Computed values

formula	case	theory	remark	result
a 6-atom In cluster on bare TiN(100)	lowest form found, unreacted with the surface	DFT-PBEsol	the same calculation in r2SCAN+rVV10 missed its lab check; a larger cell may hold a lower, longer shape	energy released per atom when isolated adatoms aggregate into the cluster (positive if exothermic) 0.60 eV; detachment energy of one atom to an isolated adatom 0.50 eV; E<sub>b</sub> = (E<sub>slab</sub> + n E<sub>atom</sub> − E<sub>cluster</sub>/slab)/n 2.46 eV; fragmentation energy into adsorbed clusters of 4 and 2 atoms 0.16 eV; fragmentation energy into adsorbed clusters of 3 and 3 atoms 0.60 eV
a 3-atom Co cluster on bare ZrN(100)	lowest form found, unreacted with the surface	r²SCAN+rVV10	this method missed its lab check; its magnetic state differs between methods	energy released per atom when isolated adatoms aggregate into the cluster (positive if exothermic) 0.47 eV; detachment energy of one atom to an isolated adatom 0.62 eV; E<sub>b</sub> = (E<sub>slab</sub> + n E<sub>atom</sub> − E<sub>cluster</sub>/slab)/n 3.42 eV
a 3-atom Ru cluster on α-cristobalite SiO2(101) with 4.9 NH2 per nm²	lowest form found, unreacted with the surface	r²SCAN+rVV10	this method missed its lab check; may include a change of the surface itself; an atom lies within the surface; includes the cost of raising sunken adatoms to the surface; rests on an intact structure that is metastable against reacting with the surface; the surface is metastable, as it has a lower form	energy released per atom when isolated adatoms aggregate into the cluster (positive if exothermic) 1.08 eV; detachment energy of one atom to an isolated adatom 1.68 eV
Cu_n (n = 3) on a fluorinated α-Al<sub>2</sub>O<sub>3</sub>(0001) slab with 15.3 bridging F per nm²	lowest form found, unreacted with the surface	r²SCAN+rVV10	this method missed its lab check	energy released per atom when isolated adatoms aggregate into the cluster (positive if exothermic) 1.36 eV; detachment energy of one atom to an isolated adatom 1.72 eV; E<sub>form</sub> per atom (vs. bulk metal) 2.63 eV; E<sub>b</sub> = (E<sub>slab</sub> + n E<sub>atom</sub> − E<sub>cluster</sub>/slab)/n 1.50 eV
Ru_3 on clean GaAs(110)	lowest form found, including any reaction with the surface	rev-vdW-DF2	the same calculation in r2SCAN+rVV10 missed its lab check; an atom lies within the surface; it reacts with the surface, and a lower structure may well be missing	energy released per atom when isolated adatoms aggregate into the cluster (positive if exothermic) 1.10 eV; E<sub>form</sub> per atom (vs. bulk metal) 1.30 eV; E<sub>b</sub> = (E<sub>slab</sub> + n E<sub>atom</sub> − E<sub>cluster</sub>/slab)/n 5.86 eV
Ta_4 on clean Si(100)-p(2×2) with buckled dimers	lowest form found, unreacted with the surface	DFT-PBEsol	the same calculation in r2SCAN+rVV10 missed its lab check; may include a change of the surface itself; an atom lies within the surface; the flat form isn't level	energy released per atom when isolated adatoms aggregate into the cluster (positive if exothermic) 0.35 eV
Ru cluster with 4 atoms on Ru(0001)	lowest form found, unreacted with the surface	r²SCAN+rVV10	this method missed its lab check; a larger cell may hold a lower, longer shape	energy released per atom when isolated adatoms aggregate into the cluster (positive if exothermic) 0.37 eV; detachment energy of one atom to an isolated adatom 0.50 eV; E<sub>form</sub> per atom (vs. bulk metal) 1.03 eV; E<sub>b</sub> = (E<sub>slab</sub> + n E<sub>atom</sub> − E<sub>cluster</sub>/slab)/n 5.64 eV; fragmentation energy into adsorbed clusters of 2 and 2 atoms 1.03 eV
a 2-atom W cluster on bare AlN(10-10)	lowest form found, unreacted with the surface	DFT-PBEsol	the same calculation in r2SCAN+rVV10 missed its lab check	energy released per atom when isolated adatoms aggregate into the cluster (positive if exothermic) 1.62 eV; detachment energy of one atom to an isolated adatom 3.24 eV; E<sub>form</sub> per atom (vs. bulk metal) 3.56 eV; E<sub>b</sub> = (E<sub>slab</sub> + n E<sub>atom</sub> − E<sub>cluster</sub>/slab)/n 5.58 eV
Sb_4 on clean GaN(10-10)	lowest form found, unreacted with the surface	rev-vdW-DF2	the same calculation in r2SCAN+rVV10 missed its lab check	energy released per atom when isolated adatoms aggregate into the cluster (positive if exothermic) 0.99 eV; detachment energy of one atom to an isolated adatom 1.92 eV; E<sub>b</sub> = (E<sub>slab</sub> + n E<sub>atom</sub> − E<sub>cluster</sub>/slab)/n 3.43 eV; fragmentation energy into adsorbed clusters of 2 and 2 atoms 0.83 eV
a 2-atom W cluster on bare β-Mo2N(001)	lowest form found, unreacted with the surface	RPBE	the same calculation in r2SCAN+rVV10 missed its lab check; rests on an intact structure that is metastable against reacting with the surface	energy released per atom when isolated adatoms aggregate into the cluster (positive if exothermic) 0.35 eV; detachment energy of one atom to an isolated adatom 0.69 eV; E<sub>form</sub> per atom (vs. bulk metal) 2.60 eV; E<sub>b</sub> = (E<sub>slab</sub> + n E<sub>atom</sub> − E<sub>cluster</sub>/slab)/n 5.06 eV
Au_5 cluster on the clean Ta-terminated θ-TaN(0001) surface	lowest form found, unreacted with the surface	r²SCAN+rVV10	this method missed its lab check; the program warned about an electronic state; the slab's magnetism may be an artefact	energy released per atom when isolated adatoms aggregate into the cluster (positive if exothermic) -0.05 eV; detachment energy of one atom to an isolated adatom -0.05 eV; E<sub>form</sub> per atom (vs. bulk metal) -0.86 eV; E<sub>b</sub> = (E<sub>slab</sub> + n E<sub>atom</sub> − E<sub>cluster</sub>/slab)/n 4.68 eV; fragmentation energy into adsorbed clusters of 3 and 2 atoms -0.03 eV
6-atom Ag nanocluster on ML h-BN	lowest form found, unreacted with the surface	rev-vdW-DF2	the same calculation in r2SCAN+rVV10 missed its lab check	energy released per atom when isolated adatoms aggregate into the cluster (positive if exothermic) 1.40 eV; E<sub>form</sub> per atom (vs. bulk metal) 1.18 eV; E<sub>b</sub> = (E<sub>slab</sub> + n E<sub>atom</sub> − E<sub>cluster</sub>/slab)/n 1.59 eV; fragmentation energy into adsorbed clusters of 4 and 2 atoms 1.92 eV; fragmentation energy into adsorbed clusters of 3 and 3 atoms 3.00 eV
Ag3 on S-deficient monolayer MoS<sub>2</sub> (freestanding, one S vacancy per 16 top S sites)	lowest form found, unreacted with the surface	DFT-PBEsol	the same calculation in r2SCAN+rVV10 missed its lab check; each separated part has a vacancy of its own	energy released per atom when isolated adatoms aggregate into the cluster (positive if exothermic) -0.44 eV; detachment energy of one atom to an isolated adatom 0.06 eV
a 2-atom Ta cluster on monolayer WS2	lowest form found, unreacted with the surface	rev-vdW-DF2	the same calculation in r2SCAN+rVV10 missed its lab check; a much lower form may have been missed; rests on an intact structure that is metastable against reacting with the surface	energy released per atom when isolated adatoms aggregate into the cluster (positive if exothermic) 1.45 eV; detachment energy of one atom to an isolated adatom 2.90 eV; E<sub>form</sub> per atom (vs. bulk metal) 4.56 eV; E<sub>b</sub> = (E<sub>slab</sub> + n E<sub>atom</sub> − E<sub>cluster</sub>/slab)/n 3.70 eV
Mo_5 cluster adsorbed on Pt(111)	lowest form found, unreacted with the surface	DFT-PBEsol	the same calculation in r2SCAN+rVV10 missed its lab check; rests on an intact structure that is metastable against reacting with the surface	energy released per atom when isolated adatoms aggregate into the cluster (positive if exothermic) 0.61 eV; detachment energy of one atom to an isolated adatom 0.54 eV; E<sub>form</sub> per atom (vs. bulk metal) 1.07 eV; E<sub>b</sub> = (E<sub>slab</sub> + n E<sub>atom</sub> − E<sub>cluster</sub>/slab)/n 6.05 eV; fragmentation energy into adsorbed clusters of 3 and 2 atoms 0.91 eV
W_4 cluster adsorbed on Ti(0001)	lowest form found, unreacted with the surface	RPBE	the same calculation in r2SCAN+rVV10 missed its lab check; the slab's magnetism may be an artefact	energy released per atom when isolated adatoms aggregate into the cluster (positive if exothermic) 0.90 eV; E<sub>form</sub> per atom (vs. bulk metal) 1.35 eV; E<sub>b</sub> = (E<sub>slab</sub> + n E<sub>atom</sub> − E<sub>cluster</sub>/slab)/n 6.30 eV; fragmentation energy into adsorbed clusters of 2 and 2 atoms 1.80 eV
Ir cluster with 5 atoms on Ir(111)	lowest form found, unreacted with the surface	RPBE	the same calculation in r2SCAN+rVV10 missed its lab check	energy released per atom when isolated adatoms aggregate into the cluster (positive if exothermic) 0.74 eV; E<sub>form</sub> per atom (vs. bulk metal) 1.06 eV; E<sub>b</sub> = (E<sub>slab</sub> + n E<sub>atom</sub> − E<sub>cluster</sub>/slab)/n 5.47 eV; fragmentation energy into adsorbed clusters of 3 and 2 atoms 1.31 eV
cluster of 6 Ag atoms on the clean β-Si<sub>3</sub>N<sub>4</sub>(0001) surface	lowest form found, unreacted with the surface	rev-vdW-DF2	the same calculation in r2SCAN+rVV10 missed its lab check; the surface is metastable, as it has a lower form	energy released per atom when isolated adatoms aggregate into the cluster (positive if exothermic) 0.37 eV; detachment energy of one atom to an isolated adatom 0.48 eV; E<sub>form</sub> per atom (vs. bulk metal) 0.33 eV; E<sub>b</sub> = (E<sub>slab</sub> + n E<sub>atom</sub> − E<sub>cluster</sub>/slab)/n 2.43 eV; fragmentation energy into adsorbed clusters of 4 and 2 atoms 0.50 eV; fragmentation energy into adsorbed clusters of 3 and 3 atoms 0.59 eV
Sb_2 on graphene	lowest form found, unreacted with the surface	DFT-PBEsol	the same calculation in r2SCAN+rVV10 missed its lab check	energy released per atom when isolated adatoms aggregate into the cluster (positive if exothermic) 1.76 eV; detachment energy of one atom to an isolated adatom 3.51 eV; E<sub>b</sub> = (E<sub>slab</sub> + n E<sub>atom</sub> − E<sub>cluster</sub>/slab)/n 1.80 eV
6-atom Ti cluster on the bare (001) surface of tetragonal, β-Mo<sub>2</sub>N-type W<sub>2</sub>N	lowest form found, unreacted with the surface	r²SCAN+rVV10	this method missed its lab check; a larger cell may hold a lower, longer shape; rests on an intact structure that is metastable against reacting with the surface; the slab's magnetism may be an artefact; the surface is metastable, as it has a lower form	energy released per atom when isolated adatoms aggregate into the cluster (positive if exothermic) 0.48 eV; detachment energy of one atom to an isolated adatom 0.78 eV; E<sub>form</sub> per atom (vs. bulk metal) -0.35 eV; E<sub>b</sub> = (E<sub>slab</sub> + n E<sub>atom</sub> − E<sub>cluster</sub>/slab)/n 5.22 eV; fragmentation energy into adsorbed clusters of 4 and 2 atoms 0.99 eV; fragmentation energy into adsorbed clusters of 3 and 3 atoms 1.73 eV
a 4-atom Ag cluster on 4H-SiC(0001), with one H on each top Si atom	lowest form found, unreacted with the surface	rev-vdW-DF2	the same calculation in r2SCAN+rVV10 missed its lab check	energy released per atom when isolated adatoms aggregate into the cluster (positive if exothermic) 1.11 eV; detachment energy of one atom to an isolated adatom 1.81 eV; E<sub>form</sub> per atom (vs. bulk metal) 1.41 eV; E<sub>b</sub> = (E<sub>slab</sub> + n E<sub>atom</sub> − E<sub>cluster</sub>/slab)/n 1.36 eV; fragmentation energy into adsorbed clusters of 2 and 2 atoms 0.96 eV
Pd_4 cluster adsorbed on Cu(111)	lowest form found, unreacted with the surface	DFT-PBEsol	the same calculation in r2SCAN+rVV10 missed its lab check; a larger cell may hold a lower, longer shape	energy released per atom when isolated adatoms aggregate into the cluster (positive if exothermic) 0.41 eV; detachment energy of one atom to an isolated adatom 0.65 eV; E<sub>form</sub> per atom (vs. bulk metal) 0.56 eV; E<sub>b</sub> = (E<sub>slab</sub> + n E<sub>atom</sub> − E<sub>cluster</sub>/slab)/n 3.88 eV; fragmentation energy into adsorbed clusters of 2 and 2 atoms 0.84 eV
a 6-atom Cu cluster on Si0.5Ge0.5(100)-(2×1), with one H on each dimer atom	lowest form found, unreacted with the surface	HSE06+D3(BJ)//r²SCAN+rVV10	the same calculation in r2SCAN+rVV10 missed its lab check; an atom lies within the surface; includes the cost of raising sunken adatoms to the surface; a larger cell may hold a lower, longer shape; rests on an intact structure that is metastable against reacting with the surface	energy released per atom when isolated adatoms aggregate into the cluster (positive if exothermic) 0.73 eV
Co_3 cluster on 1L-MoSe<sub>2</sub>	lowest form found, unreacted with the surface	DFT-PBEsol	the same calculation in r2SCAN+rVV10 missed its lab check; rests on an intact structure that is metastable against reacting with the surface; the flat form isn't level	energy released per atom when isolated adatoms aggregate into the cluster (positive if exothermic) 0.41 eV; E<sub>form</sub> per atom (vs. bulk metal) 2.48 eV; E<sub>b</sub> = (E<sub>slab</sub> + n E<sub>atom</sub> − E<sub>cluster</sub>/slab)/n 3.34 eV
Ru_4/m-HfO<sub>2</sub>(-111) (clean surface)	lowest form found, unreacted with the surface	r²SCAN+rVV10	this method missed its lab check; rests on an intact structure that is metastable against reacting with the surface	energy released per atom when isolated adatoms aggregate into the cluster (positive if exothermic) 1.51 eV; detachment energy of one atom to an isolated adatom 2.37 eV
W_4 cluster on 1L-MoTe<sub>2</sub>	lowest form found, unreacted with the surface	HSE06+D3(BJ)//r²SCAN+rVV10	the same calculation in r2SCAN+rVV10 missed its lab check; an atom lies within the surface; includes the cost of raising sunken adatoms to the surface; rests on an intact structure that is metastable against reacting with the surface	energy released per atom when isolated adatoms aggregate into the cluster (positive if exothermic) -1.19 eV
a 5-atom Au cluster on bare WC(0001), ending in W	lowest form found, unreacted with the surface	DFT-PBEsol	the same calculation in r2SCAN+rVV10 missed its lab check; a larger cell may hold a lower, longer shape	energy released per atom when isolated adatoms aggregate into the cluster (positive if exothermic) 0.11 eV; detachment energy of one atom to an isolated adatom 0.19 eV; E<sub>form</sub> per atom (vs. bulk metal) -0.43 eV; E<sub>b</sub> = (E<sub>slab</sub> + n E<sub>atom</sub> − E<sub>cluster</sub>/slab)/n 4.16 eV; fragmentation energy into adsorbed clusters of 3 and 2 atoms 0.37 eV
a 6-atom Cu cluster on monolayer 1T-HfS2	lowest form found, unreacted with the surface	HSE06+D3(BJ)//r²SCAN+rVV10	the same calculation in r2SCAN+rVV10 missed its lab check; the program warned about an electronic state	energy released per atom when isolated adatoms aggregate into the cluster (positive if exothermic) -0.05 eV; E<sub>b</sub> = (E<sub>slab</sub> + n E<sub>atom</sub> − E<sub>cluster</sub>/slab)/n 2.38 eV; fragmentation energy into adsorbed clusters of 4 and 2 atoms 0.67 eV
Rh cluster with 2 atoms on Rh(111)	lowest form found, unreacted with the surface	DFT-PBEsol	the same calculation in r2SCAN+rVV10 missed its lab check	energy released per atom when isolated adatoms aggregate into the cluster (positive if exothermic) 0.35 eV; detachment energy of one atom to an isolated adatom 0.69 eV; E<sub>form</sub> per atom (vs. bulk metal) 1.38 eV; E<sub>b</sub> = (E<sub>slab</sub> + n E<sub>atom</sub> − E<sub>cluster</sub>/slab)/n 5.30 eV
5-atom Cu cluster on bare hexagonal La2O3(0001)	lowest form found, unreacted with the surface	r²SCAN+rVV10	this method missed its lab check	energy released per atom when isolated adatoms aggregate into the cluster (positive if exothermic) 1.29 eV; detachment energy of one atom to an isolated adatom 1.66 eV; E<sub>form</sub> per atom (vs. bulk metal) 1.44 eV; E<sub>b</sub> = (E<sub>slab</sub> + n E<sub>atom</sub> − E<sub>cluster</sub>/slab)/n 2.69 eV; fragmentation energy into adsorbed clusters of 3 and 2 atoms 1.79 eV
Mn_5 cluster adsorbed on W(110)	lowest form found, unreacted with the surface	r²SCAN+rVV10	this method missed its lab check	energy released per atom when isolated adatoms aggregate into the cluster (positive if exothermic) 0.23 eV; detachment energy of one atom to an isolated adatom 0.37 eV; E<sub>b</sub> = (E<sub>slab</sub> + n E<sub>atom</sub> − E<sub>cluster</sub>/slab)/n 3.74 eV; fragmentation energy into adsorbed clusters of 3 and 2 atoms 0.53 eV
Ag_4 on clean MgO(100)	lowest form found, unreacted with the surface	DFT-PBEsol	the same calculation in r2SCAN+rVV10 missed its lab check	energy released per atom when isolated adatoms aggregate into the cluster (positive if exothermic) 1.08 eV; detachment energy of one atom to an isolated adatom 1.74 eV; E<sub>form</sub> per atom (vs. bulk metal) 1.38 eV; E<sub>b</sub> = (E<sub>slab</sub> + n E<sub>atom</sub> − E<sub>cluster</sub>/slab)/n 1.71 eV; fragmentation energy into adsorbed clusters of 2 and 2 atoms 0.98 eV